crystal & system & method & remark & Fermi contact coupling A$_{iso}$ of ¹⁷O [MHz] & ¹⁷O hyperfine coupling A$_{xx}$ (smallest-magnitude principal value) [MHz] & ¹⁷O hyperfine tensor eigenvalue of second-largest magnitude [MHz] & largest-magnitude ¹⁷O A-tensor principal component [MHz] \\
\hline
low-density amorphous InGaZnO$_{4}$ (5.24 g/cm³) & O atom (neighbours Zn at 1.89 Å (which has 4 O), Zn at 2.02 Å (4 O), In at 2.15 Å (5 O), In at 2.17 Å (6 O); 2.45 Å from the defect) at interstitial H (charge 0; as H on metal; nearest metals Zn at 1.7 Å, Zn at 2.3 Å, Zn at 2.9 Å, Ga at 3.1 Å and In at 3.4 Å) & LAK on r²SCAN geometries & a learned potential made the glass; this form is never the stable one in HSE06 & -53.4 & -40.5 & -40.9 & -78.9 \\